According to DFT (LDA), triclinic InTlSr2Br2Cl4 (space group P1) (remark: doubtful: it includes the strain energy of another functional's geometry) has an E_f of -1.9 eV per atom.
According to DFT-r2SCAN, TiCr2 (space group Fd-3m) (remark: without LO-TO splitting) has a highest phonon wavenumber at q = 0 (without LO–TO splitting) of 411 cm⁻¹.